First-principles data

## the intermediate in the aqueous cleavage of the P-O bond of PO(OH)2-OSi(OH)3 (a cluster model of phosphosilicate glass) by F⁻, 3 further explicit waters, etchant at 1 mol/L, associative path; at this point: adduct
ωB97M-V/SMD//B3LYP-D4 results
WBI of the P–O bond to the leaving group: 0.58
IAO charge on the central P atom: 2.23 e
IAO charge on the leaving O: -1.02 e
Wiberg bond order of the new P–F bond: 0.42

## free-standing (110) slab of monoclinic (P21/c) ZrO$_2$ with 8 cation layers, with 4 H2O taken up on each face per 39 Å² cell
r2SCAN+rVV10 results
remark: not checked against measurements
average Bader charge per cation in cation layer 1 from each surface, both sides averaged: 2.69 e
average Bader charge per cation in cation layer 2 from each surface, both sides averaged: 2.68 e
average Bader charge per cation in cation layer 3 from each surface, both sides averaged: 2.68 e
average Bader charge per cation in cation layer 4 from each surface, both sides averaged: 2.68 e

## gaseous Mo(C4H6)⁻, sextet, anion of: (butadiene)molybdenum
ωB97X-D3(BJ) results
remark: a ground state's spin is unsure
shortest centre–ligand Mo–C bond distance: 2.294 Å
largest Mo–C separation between centre and ligand: 2.312 Å

## aniline adsorbed on bare β-Ga2O3(010), coverage 0.73 per nm², intact
r2SCAN+rVV10 results
remark: the surface is metastable, as it has a lower form
energy of adsorption, negative when adsorption is favorable: -2.31 eV

## gaseous B(NMe2), name: (dimethylamido)boron
binary-encounter-Bethe (BEB) theory on Hartree-Fock orbitals with an ωB97M-V threshold results
remark: not checked against measurements
Maxwellian electron-impact ionization rate coefficient at T$_e$ = 2 eV: 4.1e-16 m³/s
Maxwellian electron-impact ionization rate coefficient at T$_e$ = 3 eV: 2.6e-15 m³/s
Maxwellian electron-impact ionization rate coefficient at T$_e$ = 5 eV: 1.4e-14 m³/s
Maxwellian electron-impact ionization rate coefficient at T$_e$ = 10 eV: 6.7e-14 m³/s

## hydroxylated alpha-phase Al$_2$O$_3$ (0001) with 15.3 × 10¹⁴ bridging OH groups per cm², P atom (in Cl2P; bonded to 2 Cl, and to O of the surface) of reacted PCl3 (split into Cl2P (on O) and HCl (with H from the slab, with no bond to the surface)), coverage 0.73 per nm²
r2SCAN ΔSCF on r2SCAN+rVV10 geometries results
remark: not checked against measurements; other products may be lower
XPS chemical shift of P 2p3/2 vs. P bonded to 3 Cl in PCl$_3$(g): -2.69 eV
initial-state P 2p3/2 chemical shift referenced to P bonded to 3 Cl atoms in the free PCl$_3$ molecule: -1.71 eV
core-hole screening part of the P 2p3/2 CLS relative to P coordinated to 3 Cl in an isolated PCl$_3$ molecule: -0.98 eV

## AlN(0001) with a mixed 3:1 NH$_2$:NH$_3$ termination, one group on every top Al atom, reaction N-H* + HfCp(NMe2)3 → N-Hf(NMe2)3* + CpH (HfCp(NMe2)3 = (cyclopentadienyl)tris(dimethylamido)hafnium), 1.00 nm² cell
ωB97M-V//r2SCAN+rVV10 results
remark: not checked against measurements; other bonds change too; the gaseous product is hardly bound there; the polar slab has an unscreened field
ΔE, separated reactants → adsorbed products: 0.50 eV

## clean Ru(0001), reaction Ru(EtCp)(NC4H4) → Ru(EtCp)* + NC4H4* (Ru(EtCp)(NC4H4) = (ethylcyclopentadienyl)(pyrrolyl)ruthenium) at a full inhibitor layer of aniline (bound by aniline → C6H6N* + ½ H2; 1.9 per nm²), less one molecule per cell,, 1.57 nm² cell
r2SCAN+rVV10 results
remark: not checked against measurements
ΔE$_{TS}$ (vs. separated reactants): -2.88 eV
activation energy from the adsorbed state: 0.77 eV
ΔE$_{TS}$, inhibited minus uninhibited surface, each at its best site: 0.72 eV
ΔE, separated reactants → adsorbed products: -3.01 eV

## the aqueous cleavage of the Ge-Si bond of GeH(OH)2-SiH3 (a cluster model of SiGe) by HF, 3 further explicit waters, etchant at 1 mol/L, an alternative to the lowest path found, associative path
PBE0-D3(BJ)/SMD//B3LYP-D4 results
remark: this method missed its lab check; ωB97M-V's barriers for Ge and SiGe are far above those from measured etch rates
Gibbs free energy of activation ΔG‡ at 25 °C for the greatest climb from the reactants or any previously reached minimum: 157.4 kJ/mol

## anatase TiO$_2$ supercell of 8 formula units with 2 Ti replaced by Dy and 1 O vacancy, lowest arrangement found, stress-free, space group P1, the ideal anatase cell's axes a ≤ b
PBEsol on r2SCAN+rVV10 geometries results
remark: not checked against measurements; the anatase cell is probably only metastable; the anatase cell is partly reconstructed
⟨Z*$_{aa}$⟩ of Ti: 5.10 e
⟨Z*$_{bb}$⟩ of Ti: 4.90 e
average Born effective charge of Ti along the c axis: 5.10 e
⟨Z*$_{aa}$⟩ of Dy: 4.29 e
⟨Z*$_{bb}$⟩ of Dy: 3.86 e
average Born effective charge of Dy along the c axis: 4.38 e

## gaseous Co(O2CH)2, name: bis(formato)cobalt
ωB97M-V//ωB97X-D3(BJ) results
remark: not checked against measurements
vertical ionization energy: 10.42 eV
ionization energy (adiabatic): 9.64 eV
vertical first electron affinity: 0.60 eV
AEA with rearrangement upon electron attachment: 1.42 eV
vertical detachment energy of the rearranged anion: 2.70 eV

## V_O in low-density a-InGaZnO$_4$ (5.24 g/cm³), 168-atom sample no. 6, Fermi level at the conduction band minimum, against ½O2
HSE06 (relaxed in HSE06) results
remark: a learned potential made the glass; not checked against measurements
lowest defect formation energy over all sites, charge state 0: 2.45 eV

## gaseous SnMe3(OH), name: hydroxotrimethyltin
ωB97M-V//ωB97X-D3(BJ) results
remark: not checked against measurements; the ion is at best metastable
adiabatic electron affinity (AEA): -0.40 eV
E(neutral) − E(anion) at the anion's equilibrium geometry: 1.05 eV

## bare, unpassivated (100) MgO, F atom (bonded to C, and to Mg of the surface; one of 2 alike) of intact adsorbed CF2, coverage 0.71 per nm²
PBEsol ΔSCF on r2SCAN+rVV10 geometries results
remark: not checked against measurements; at best metastable, as a reacted form is lower
F 1s core-electron binding energy shift (ΔCEBE) relative to F bound to C in an isolated CF$_2$ molecule: -4.89 eV

## ZrAl (Cmcm), 0.2 at.% excess Zr
RPBE + transition-state theory with r2SCAN vibrations results
remark: the same calculation in r2SCAN missed its lab check on diffusion in compounds; a lower path may exist
activation energy for net-transport (non-tracer) diffusion of whole formula units along the b axis at 300 °C: 3.96 eV
log10[D$_f$.u. (cm² s⁻¹)] for net mass transport, not tracer diffusion, at 100 °C, ∥ b: -55.2
log10[D$_f$.u. (cm² s⁻¹)] for net mass transport, not tracer diffusion, at 300 °C, ∥ b: -36.5
log10[D$_f$.u. (cm² s⁻¹)] for net mass transport, not tracer diffusion, at 400 °C, ∥ b: -31.3

## ordered Hf$_{0.5}$Zr$_{0.5}$O$_2$ (Pc), magnesium-carbon pair ($\mathrm{Mg_{Hf}}$–$\mathrm{C_{O}}$), polar orthorhombic phase, Hf and Zr in alternate (001) planes, charge +2, at a 3-fold site of O, C1 symmetry, local vibrational mode: the highest of 3, mainly a stretch of O-C
DFT-r2SCAN results
fractional contribution of the defect's carbon atom to the kinetic energy of the mode: 0.61
modal KE fraction (O neighbour, 1.30 Å from defect C): 0.33
modal KE fraction (O neighbour, 1.32 Å from defect C): 0.05

## a-SiO$_2$ with 4.1 F/nm², Mo(CO)6 adsorbed, 1.45 nm² cell
transition-state theory on ωB97M-V//r2SCAN+rVV10 results
remark: not checked against measurements; one patch of a glass that a learned potential made; the slab has a lower form
activation energy of non-dissociative desorption at 250 °C (Arrhenius): 0.56 eV
log10 of the rate constant for non-dissociative desorption in s⁻¹ at 150 °C: 10.4
log10 of the rate constant for non-dissociative desorption in s⁻¹ at 250 °C: 11.7
log10 of the rate constant for non-dissociative desorption in s⁻¹ at 350 °C: 12.6

## amorphous Si$_{40}$C$_{44}$H$_{60}$ (SiC:H, [H] = 42 at.%), reaction Si-CH3 + HCl → Si-Cl + CH4 of one molecule with one Si-CH3 bond, at one 1.87 Å bond picked for a low transition state, with the attacked Si bonded to 1 H and 3 C, and the leaving C to 3 H and 1 Si at angles of 107°, 112° and 114° to the bond
rev-vdW-DF2 on r2SCAN+rVV10 geometries results
remark: the same calculation in r2SCAN+rVV10 missed its lab check on reaction energies; the glass is a bond-switching model
reaction energy ΔE (from the isolated molecule and bare glass, byproduct released as gas, negative if favorable): -1.17 eV

## elementary step H$_2$* + Cl* ⟶ HCl* + H* on Cl-precovered Mo(110) at 8.9 Cl per nm², 1.12 nm² cell
harmonic transition-state theory on RPBE//rev-vdW-DF2 results
remark: the layer rearranges into a higher form than its reference, and a lower one may exist; the barrier may be too high, as the path starts above the reactants' lowest state
lg(k$_{rev}$/s⁻¹) at 300 °C, site-normalised, unit coverages: 1.9

## the reaction 3 IrCp(CO)2(g) + 5/2 SiH2Cl2(g) → Ir3Si(s) + 3 CpH(g) + 3/2 SiCl2(g) + 6 CO(g) + 2 HCl(g)
CCSD(T) with measured sublimation enthalpies and rev-vdW-DF2's formation energy of the solid results
heat of reaction at 298 K (ΔH): 5.04 eV

## CH$_2$C(O)CHCO(ads) → CH$_2$C(CH)O(ads) + CO(ads) on Rh(111)
RPBE//rev-vdW-DF2 results
remark: not checked against measurements
Δ$_r$E for separately adsorbed species: -0.44 eV

## gas-phase reaction CH3NHCH2CH2N(CH3)CH3 → CH3N(CH3)CH2CH2NCH2 + H2
rev-vdW-DF2//PBE0-D3(BJ) results
remark: the same calculation in ωB97M-V missed its lab check on main-group barriers
Eyring activation enthalpy at 298 K (single step): 244.4 kJ/mol

## polar o-ZrO$_2$ co-doped with cation-site La (3.12%) and anion-site F (1.56%), stress-free, one quasi-random Zr31LaO63F cell, single domain, axis 1 the long one and 3 along the polarization as counted from fluorite
r2SCAN+rVV10 results
remark: not checked against measurements
elastic tensor component C$_{44}$: 85 GPa
elastic tensor component C$_{55}$: 85 GPa
elastic tensor component C$_{66}$: 119 GPa

## 4H-carborundum, gold in an interstitial position, with the pure elements as reservoirs
DFT-HSE06 results
remark: a lower state may be missing; not checked against measurements
defect formation energy with E$_F$ halfway between the VBM and CBM: 9.85 eV
defect charge state q (E$_F$ at midgap): 1 e
charge-state +1 formation energy (E$_F$ at the VB maximum): 8.28 eV
charge-state -1 formation energy (E$_F$ at the VB maximum): 12.83 eV

## amorphous mixed oxide of indium, gallium and zinc in the atomic proportions 4:1:1, In atom (neighbours O at 2.10, 2.11, 2.11, 2.20 and 2.35 Å; nearest metal In at 3.08 Å; 2.36 Å from the defect) at an O vacancy (charge +1; the missing O was bonded to 1 In, 1 Ga and 2 Zn; nearest metals Ga at 1.7 Å, Zn at 2.3 Å, In at 2.4 Å, Zn at 2.5 Å and Zn at 3.3 Å)
DFT-r2SCAN results
remark: not checked against measurements; a learned potential made the glass; it may ionize in a larger cell; this method's Ga and In couplings were 30 to 70% too small in two measured radicals; the isotropic part lacks core polarization; this form is never the stable one in HSE06
isotropic hyperfine parameter a for In-115: 418 MHz
smallest-magnitude principal value of the ¹¹⁵In hyperfine tensor: 394 MHz
¹¹⁵In HFCC (intermediate-magnitude principal component): 395 MHz
principal ¹¹⁵In hyperfine coupling constant of greatest magnitude: 464 MHz

## Σ3 (11-1)/(-1-15)[1-10] asymmetric tilt grain boundary in fluorite NiSi2
LAK + Landauer transport results
remark: the same calculation in r2SCAN missed its lab check on pure metals' clean boundaries
area-normalized resistance: 3.58 fΩ m²
mean electron reflection probability for incidence from the (11-1) grain: 66.8 %
mean electron reflection probability for incidence from the (-1-15) grain: 63.9 %
Landauer–Büttiker conductance per unit area: 0.1826 ×10¹⁵ S/m²

## Ti (P63/mmc), Mn on Ti's site
DFT-r2SCAN results
remark: not checked against measurements
solution energy of Mn relative to bulk Mn: 0.03 eV

## conversion of [Zr(OH)$_4$(H$_2$O)$_2$] to [Zr(C$_6$H$_5$O$_7$)(OH)(H$_2$O)$_4$] in water with uptake of C$_6$H$_8$O$_7$ and release of H$_2$O, ligand, in any protonation state: citrate
LC-ωPBE-D3(BJ)/SMD//B3LYP-D4 with no outer waters results
remark: not checked against measurements, and ωB97M-V/SMD's mean absolute error on binding constants is 8.1 log units
common logarithm of the reaction equilibrium constant at 25 °C: 11.6

## bare, unpassivated (110) RuAl, surface Ru atom (bonded to H, 6 Al and 4 Ru; level with the adsorbate-free surface's top heavy atom) beside reacted (benzene)(1,3-cyclohexadiene)ruthenium (split into C12H13Ru (on Al and Ru) and H (on Ru)), coverage 1.00 per nm²
r2SCAN on r2SCAN+rVV10 geometries results
remark: other products may be lower
atoms-in-molecules (AIM) charge on Ru in the ground state: -1.64 e
Q$_{Bader}$ of Ru (final state, incl. core-hole charge): -1.51 e

## amorphous-phase Zn$_2$SiO$_4$, reaction Zn-O + H2O → Zn-OH + H-O of one molecule with one Zn-O bond, mean over 3 typical bonds
r2SCAN on r2SCAN+rVV10 geometries results
remark: barely checked against measurements; a learned potential made the glass; probably about 0.2 eV too low, to judge by coupled cluster on molecules; the search is unsure in glasses with a metal; many such bonds gave no path; at some sites the attacked bond doesn't fully break; a higher saddle may lie on the way; at some sites a higher saddle may lie on the way; at some sites it includes a lasting rearrangement of the glass
energy of the activated complex relative to the free gas and the bare glass: 1.25 eV

## CH$_3$CH(CH$_3$)O ligand loss from Al(CH$_3$CH(CH$_3$)O)(C$_2$H$_5$)$_2$* to give Al(C$_2$H$_5$)$_2$* and CH$_3$CH(CH$_3$)O* on aluminum-terminated γ-TiAl(110)
rev-vdW-DF2 results
remark: a reactant or product has no intact minimum
transition-state Al–O bond length for the bond being broken: 2.78 Å
magnitude of the imaginary vibrational wavenumber at the saddle point, slab kept rigid: 150 cm-1
net atomic Bader charges summed over the adsorbate in the transition state: -1.31 e
zero-point energy contribution to the forward activation barrier: -0.03 eV

## the gas-phase ion-pair formation e⁻ + [MgF2]2 → MgF2⁺ + MgF2⁻ + e⁻
ωB97M-V//ωB97X-D3(BJ) results
remark: not checked against measurements
reaction threshold energy from thermochemistry at 0 K: 14.54 eV